Simulation summary

formula & symmetry & case & functional & remark & result \\
\hline
monoclinic NaOH & - & (010)-oriented surface, t$_{film}$ = 8.4 Å & SCAN & - & calculated E$_{g}$ 3.23 eV \\
LiBa3Ru2O9 & P63/mmc & Mo substituting for Ru, 1 in 4 & r2SCAN meta-GGA & not the ground state & total magnetization of the cell 8 μ_B; highest spin moment of any atom 1.347 μ_B \\